Simulation summary

We ran DFT-r2SCAN on SrIrAl in Pbcm, #57 and found that its V_zz at the Sr nucleus is -7.86 ×10²¹ V/m², its Sr-site field-gradient asymmetry parameter is 0.50, its magnitude of e²qQ/h at the Sr site is 57.9 MHz, its highest Sr NQR frequency is 9.46 MHz, its V_zz at the Al nucleus is -2.75 ×10²¹ V/m² and its Al-site field-gradient asymmetry parameter is 0.69.
When LiTlPbF6 in P312, #149 is calculated with DFT-HSE06, the calculated band-gap energy is 4.10 eV.
When Ba3Ir4Si16 in I4/mmm, #139 is calculated with DFT-r2SCAN, the mean atomic volume is 18.7 Å³/atom.
When CoNi in C2/m, #12 is calculated with DFT-r2SCAN, the Co-3d N(E_F) per eV per Co atom is 0.87 and the Ni-3d N(E_F) per eV per Ni atom is 0.64.
When Zn7Ga12Al in R-3 is calculated with DFT-r2SCAN, the volume-normalised absorption cross-section of a small spherical particle in water over 400–700 nm is 4.5 μm²/μm³ and the volume-normalised absorption cross-section of a small spherical particle in water over 700–1350 nm is 1.3 μm²/μm³.
We ran DFT-r2SCAN on Ta5P4 in I4/m, #87 and found that its bulk resistivity times mean free path along the axis where the product is largest is 44.8 ×10⁻¹⁶ Ω m².
We ran DFT-r2SCAN on Ta2FeSi2 in C2/m, #12 and found that its modulus of elasticity in shear is 129 GPa, its modulus of elasticity is 323 GPa, its Poisson ratio is 0.25, its mass density is 11.2 g cm⁻³, its inverse volume compressibility is 212 GPa and its Ranganathan–Ostoja-Starzewski anisotropy index is 0.28.
When TaVGeC in P63mc, #186 is calculated with DFT-r2SCAN, the Drude plasma energy ħΩ_p is 4.16 eV, the root mean square (RMS) electron velocity on the Fermi surface is 4.72 ×10⁵ m/s, the ρ·λ is 15.0 ×10⁻¹⁶ Ω m², the smallest principal plasma frequency is 4.11 eV, the largest principal value of ω_p is 4.26 eV and the product of resistivity and electron mean free path along the most favourable axis is 14.9 ×10⁻¹⁶ Ω m².
We ran r2SCAN+U on CoTa2O6 in P321 and found that its elastic tensor component C11 is 340 GPa, its elastic tensor component C12 is 153 GPa, its elastic tensor component C13 is 168 GPa, its elastic tensor component C33 is 344 GPa, its elastic tensor component C44 is 131 GPa and its elastic tensor component C14 is 0.6 GPa.
We ran DFT-r2SCAN on Mg2Pt2In in Immm and found that its Pt-5d N(E_F) per eV per Pt atom is 0.18, its In-5s N(E_F) per eV per In atom is 0.067 and its In-5p N(E_F) per eV per In atom is 0.50.
We ran DFT-r2SCAN on YPd3Au4 in Immm, #71 and found that its E_form is -0.49 eV atom⁻¹.
When Pt2CdGe in Pmmn is calculated with DFT-r2SCAN, the E_form is -0.47 eV atom⁻¹.
When Hf12TiAl3 in P4/mmm, #123 is calculated with DFT-r2SCAN, the N(E_F) with SOC is 0.96 per eV per atom and the cohesive energy with SOC is 5.64 eV atom⁻¹.
We ran DFT-r2SCAN on La4Cu5Sb8 in P4mm and found that its avg. Bader vol. (La) is 23.0 Å3, its avg. Bader vol. (Cu) is 15.3 Å3 and its avg. Bader vol. (Sb) is 30.4 Å3.
When GdRuB2 in Pnma is calculated with DFT-r2SCAN, the mean atomic volume is 12.6 Å³/atom.
We ran DFT-r2SCAN on Hf2NbSi2 in P4/mbm, #127 and found that its first-neighbor distance r(Si–Si) is 2.41 Å, its shortest Hf–Si distance is 2.67 Å and its shortest Nb–Si distance is 2.70 Å.